| Formula | Symmetry | Theory | Remark | Formation enthalpy [eV atom⁻¹] |
|---|---|---|---|---|
| barium magnesium oxide BaMg₄O₅ | #12 | LDA | - | -2.8 |
| Nb₂Ti₂CN₃ | #10 | HSE06 | doubtful: it includes the strain energy of another functional's geometry | -1.3 |
| BaLaSi₂Ge₂ | #164 | HSE06 | doubtful: it includes the strain energy of another functional's geometry | -0.5 |
| B₃GaN₄ | #156 | SevenNet-0 (machine-learned potential) | - | -0.7 |
| Zr4Si4SeS3 | I4mm | SCAN+rVV10 | - | -1.3 |
| strontium sulfide SrS₂ | #71 | PBEsol | - | -1.4 |
| zirconium molybdenum vanadium silicide ZrMo₂VSi₄ | #25 | PET-MAD-S 1.6 (machine-learned potential) | - | -0.2 |
| La-Cu-Ga-Al compound LaCuGa₂Al | #119 | LDA | - | -0.5 |
| BaMoF6 | R-3m | PBEsol | - | -3.0 |
| MgSnAsSb | #160 | HSE06 | doubtful: it includes the strain energy of another functional's geometry | -0.3 |
| magnesium zinc cadmium chloride Mg₃Zn₂CdCl₆ | #12 | PBEsol | doubtful: it relaxed to a cell whose proportions differ from the given one's by over 8% | -1.2 |
| La4NiIn3 | Pmm2 | r2SCAN+rVV10 | - | -0.5 |